Computed values

| Formula | System | Functional | Remark | E_seg,min (from a bulk Rh substitutional site, negative if bound) [eV] |
|---|---|---|---|---|
| Nb at the Σ5 (001) twist grain boundary in fcc Rh | one solute atom per 0.72 nm² | PBEsol | the same calculation in r2SCAN missed its lab check | -0.20 |